- palladium nickel nitride (Pd₂Ni₆N) (Fm3̄m, No. 225), (111) surface, 8.4 Å thick film: SevenNet-l3i5 (machine-learned potential) surface energy σ 1.59 J m⁻²
- Sr-Pd-In-Sn compound Sr₂PdIn₂Sn₄ (I4/mmm, No. 139), La replacing Sr (La_Sr), 1 in every 8 substituted: BEEF-vdW density of states N(E) averaged over approximately E_F ± 0.4 eV 0.496 states/eV per atom